## 2H-MoSe2, Ru dopant on a Mo site, 1 of 8 replaced
HSE06+D3(BJ) results
calculated energy gap between occupied and unoccupied states: 0.000 eV
total magnetization of the cell: 2 μB
largest local spin magnetic moment μ_spin: 0.806 μB

## AlBNP in P3m1, Si substituting for B, 1 in 9
DSH results
calculated energy gap between occupied and unoccupied states: 0.000 eV

## CuTa2O6 in Immm, Li substituting for Cu (site 2 of 2), 1 in 4
HSE results
calculated energy gap between occupied and unoccupied states: 1.718 eV
total magnetization of the cell: 2 μB
largest local spin magnetic moment μ_spin: 0.757 μB

## In3AlAs4 in P3m1, neutral As-on-Al antisite, 32-atom cell
HSE results
calculated energy gap between occupied and unoccupied states: 0.000 eV

## orthorhombic ordered Si0.5Sn0.5 in #44, neutral Si monovacancy (site 1 of 5), 30-site supercell
GGA-PBEsol results
calculated energy gap between occupied and unoccupied states: 0.000 eV

## wurtzite MgTe, Y dopant on a Mg site, 1 of 24 replaced
r²SCAN+D3(BJ) results
calculated energy gap between occupied and unoccupied states: 0.000 eV

## monoclinic PtPdS4 in #14, neutral S monovacancy (next to 2 Pt and 1 S), 24-site supercell
LDA results
calculated energy gap between occupied and unoccupied states: 0.000 eV

## rhombohedral CdRhF6 in #148
HSE results
calculated energy gap between occupied and unoccupied states: 2.202 eV
largest local spin magnetic moment μ_spin: 0.694 μB

## Cd2Hg2STe3 in R3m, Cl substituting for S, 1 in 4
r²SCAN+D3(BJ)-ATM results
calculated energy gap between occupied and unoccupied states: 0.000 eV

## tetragonal AgHg2InTe4 in #121, Cd dopant on a Hg site, 1 of 8 replaced
mBEEF results
calculated energy gap between occupied and unoccupied states: 0.066 eV

## hexagonal WMo3S6Te2 in #187
r²SCANh results
calculated energy gap between occupied and unoccupied states: 0.153 eV

## orthorhombic Rb2Zn3S4 in #72, Sb dopant on a S site, 1 of 16 replaced
M08-SO results
calculated energy gap between occupied and unoccupied states: 3.601 eV
total magnetization of the cell: 1 μB
largest local spin magnetic moment μ_spin: 0.496 μB

## rhombohedral CsYIn2Cl6 in #146, Zn dopant on an In site (site 2 of 2), 1 of 6 replaced
HSE results
calculated energy gap between occupied and unoccupied states: 1.143 eV
total magnetization of the cell: 1 μB
largest local spin magnetic moment μ_spin: 0.354 μB

## InGa5AlAs7 in R3m, neutral F interstitial, 42-atom cell
LDA results
calculated energy gap between occupied and unoccupied states: 0.000 eV

## tetragonal Ta2VO6 in #136, Bi dopant on a Ta site, 1 of 8 replaced
HSE results
remark: not the ground state
calculated energy gap between occupied and unoccupied states: 1.172 eV
total magnetization of the cell: 10 μB
largest local spin magnetic moment μ_spin: 2.332 μB

## monoclinic ordered NbAs0.25P0.75 in #7, neutral As-on-P antisite defect (site 1 of 3), 32-site supercell
r²SCAN results
remark: doubtful
calculated energy gap between occupied and unoccupied states: 0.118 eV

## triclinic InSb5Te9 in #1, neutral Te monovacancy (site 3 of 9), 30-site supercell
optPBE-vdW results
calculated energy gap between occupied and unoccupied states: 0.000 eV

## hexagonal Ba4Ta2O9 in #176, Hf dopant on a Ba site (site 2 of 3), 1 of 8 replaced
MS0 results
calculated energy gap between occupied and unoccupied states: 0.000 eV

## rhombohedral Ga4Al3P2As5 in #160, Fe dopant on a Ga site (site 3 of 4), 1 of 12 replaced
GGA-PBEsol results
remark: doubtful: it relaxed to a cell whose proportions differ from the given one's by over 8%
calculated energy gap between occupied and unoccupied states: 0.000 eV

## orthorhombic CdHg3STe3 in #38, As dopant on a S site, 1 of 4 replaced
HSE results
calculated energy gap between occupied and unoccupied states: 0.000 eV

## Pb2STe in R-3m, neutral Pb-on-S antisite, 32-atom cell
MS-B86bl results
calculated energy gap between occupied and unoccupied states: 0.000 eV

## KFeMo2O8 in P-3, neutral Mo vacancy, 36-atom cell
HSE results
calculated energy gap between occupied and unoccupied states: 2.647 eV
largest local spin magnetic moment μ_spin: 4.179 μB

## rhombohedral Zn7S5SeTe in #160, neutral Zn monovacancy (site 6 of 7), 42-site supercell
HSE results
calculated energy gap between occupied and unoccupied states: 0.000 eV

## monoclinic ZrTi2SnS8 in #10, neutral S monovacancy (site 3 of 4), 24-site supercell
LDA results
calculated energy gap between occupied and unoccupied states: 0.000 eV

## stannite Cu2HgGeS4, Se dopant on a Hg site, 1 of 4 replaced
WC results
calculated energy gap between occupied and unoccupied states: 0.099 eV

## rhombohedral ordered InP0.375As0.625 in #160, neutral As-on-P antisite defect (site 2 of 3), 48-site supercell
GGA-PBEsol results
calculated energy gap between occupied and unoccupied states: 0.000 eV

## tetragonal Sr2As in #139, neutral As self-interstitial, 30-site supercell
GGA-PBEsol results
calculated energy gap between occupied and unoccupied states: 0.000 eV

## tetragonal Ti2PtNiGe2 in #115, neutral Ge-on-Ni antisite defect, 24-site supercell
r²SCAN+rVV10 results
remark: doubtful: the moment doesn't fit the electron count, so bands are partly filled on this k-mesh
calculated energy gap between occupied and unoccupied states: 0.000 eV

## Ga4AsSb3 in P-4m2, neutral Sb-on-Ga antisite (next to 2 As and 2 Sb), 32-atom cell
HSE results
calculated energy gap between occupied and unoccupied states: 0.000 eV

## monoclinic ZnC4H2O4 in #15, P dopant on a C site (next to 1 H), x_P = 12.5%
BLYP+U results
calculated energy gap between occupied and unoccupied states: 0.567 eV

## BaPtTe in P63/mmc, neutral O interstitial, 24-atom cell
B1WC results
remark: doubtful
calculated energy gap between occupied and unoccupied states: 0.152 eV
total magnetization of the cell: 0.000 μB

## Si2Te, neutral Si monovacancy (next to 2 Si and 2 Te) in a sheet, 24-site supercell
HSE results
calculated energy gap between occupied and unoccupied states: 0.000 eV